First-principles data

We ran one-shot HSE06 on r²SCAN+rVV10 orbitals and geometries on a freestanding (111)-oriented monoclinic ZrO2 (P21/c) thin film with a thickness of 5 cation layers (with 2 NH in place of 2 O per face in a 49 Å² surface unit cell) (remark: not checked against measurements; sensitive to the arrangement of H; the k-mesh can miss a band edge) and found that its IP (average of both sides) is 6.73 eV, its depth of the conduction band minimum below the vacuum level, averaged over both faces is 1.58 eV and its computed energy band gap (counting any surface states) is 5.2 eV.
When a free-standing (010) film of 6 cation layers cut from polar orthorhombic (Pca21) HfO2 (polar axis c, with 1 × (3 O replaced by 2 N) on each face per 26 Å² cell) is calculated with r²SCAN+rVV10 (remark: not checked against measurements; the k-mesh can miss a band edge), the IP (average of both sides) is 6.59 eV, the depth of the conduction band minimum below the vacuum level, averaged over both faces is 3.28 eV and the computed energy band gap (counting any surface states) is 3.3 eV.